Computed values

## amorphous InGaZnO₄ with 6.9 OH/nm², band of the rock of CH3 bonded to C (the highest in wavenumber of 4 such; one mode per cell) at the reacting site before the step O-AlMe(OiPr)* + H2O → O-Al(OH)(OiPr)* + CH4 (earlier: AlMe2(OiPr) monomer binds at O-H and loses Me as CH4), 1.2 nm² supercell
r2SCAN+rVV10 results
remark: one small patch, and a learned potential made the glass
fraction of the band's vibrational character from the assigned motion: 70 %

## HfSiO4 [I41/amd], Al on Si's site next to Ti on Hf's site, charge +1, spin 1, about C1 symmetry, nucleus: Si with 4 O at 1.60 to 1.65 Å, 3.47 Å from the atom with the most spin
r2SCAN on HSE06 geometries results
local spin population from Voronoi analysis: -0.004 electrons

## cubic aluminum phosphide, point defect Niᵢ, neutral point defects, number density 1·10²⁰ cm⁻³
PBEsol (partly with r2SCAN force constants) + T-matrix and Boltzmann transport results
remark: the same calculation in r2SCAN missed its lab check
lattice contribution to thermal conductivity at 300 K including boundary scattering with Lb = 20 nm: 10.0 W/(m K)
lattice contribution to thermal conductivity at 300 K including boundary scattering with Lb = 100 nm: 19.9 W/(m K)
lattice contribution to thermal conductivity at 300 K including boundary scattering with Lb = 1000 nm: 31.7 W/(m K)

## hydroxylated α-quartz SiO₂(0001) with 9.7 geminal Si–OH per nm², band of the O-H stretch of hydrogen-bonded OH bonded to Si (3 modes per cell) at the reacting site after the step O-H* + HfCl4 → O-HfCl3* + HCl, 1.4 nm² supercell
r2SCAN+rVV10 results
remark: such values missed their lab check in r2SCAN+rVV10; the product may have lower forms; rough for a hydrogen-bonded group
anharmonic frequency (Morse estimate): 3085 1/cm